Computed values

Q: What does r²SCAN give for ZrCuSi (space group I4/mmm, tetragonal)?
A: The reflectivity at 450 nm is 48 %, the reflectivity at 550 nm is 49 %, the reflectivity at 633 nm is 47 % and the reflectivity at 650 nm is 47 %.

Q: What does r2SCAN+rVV10 shifted to the HSE06 gap give for DyYS2Br2 (space group Pmm2, orthorhombic) (remark: 4f levels left out)?
A: The direct absorption edge (α = 1 μm⁻¹) is 4.23 eV, the computed onset–gap separation (E_onset − E_gap) is 0.43 eV, the direct absorption edge (α = 10 μm⁻¹) is 4.37 eV, the α_direct at λ = 589 nm is 0.00 per μm and the photovoltaic efficiency limit of a 0.5 μm film from direct optical transitions is 0.0 %.

Q: What does r²SCAN give for Ho2Au2In (space group P4/mbm, tetragonal)?
A: The volume per atom is 22.9 Å³ per atom.

Task: estimate the HSE result for PuO2Cl2 (space group Pnma, orthorhombic).
Answer: computed minimum direct band gap 2.44 eV

Q: What does r²SCAN give for GeSi2As4 (space group I-42m)?
A: The in-plane (ab) electron effective mass is 0.26 m_0 and the effective mass of electrons along the crystallographic c axis is 0.41 m_0.

Task: estimate the r²SCAN result for MgCu4In (space group F-43m, cubic).
Answer: heat of formation -0.12 eV/atom

Q: What does r²SCAN give for Sn2(PO4)Cl (space group Ama2, orthorhombic)?
A: The ratio of bulk modulus to shear modulus is 1.69, the longitudinal wave speed c_L is 3.79 km/s, the shear wave velocity is 2.18 km/s, the average speed of sound is 2.42 km/s, the Debye temperature (Θ_D) is 276 K and the minimum lattice thermal conductivity κ_min is 0.66 W m-1 K-1.

Q: What does r²SCAN give for La8CoNi2Ru (space group P2/m)?
A: The absorption cross section per unit volume of a small sphere in water from 400 to 700 nm is 15 μm²/μm³ and the absorption cross section per unit volume of a small sphere in water from 700 to 1350 nm is 5.1 μm²/μm³.